{"formula": "TaVSn", "sg": "Cmcm", "xc": "r2SCAN", "abs(m_spin) on V (SOC) [μ_B]": 1.80}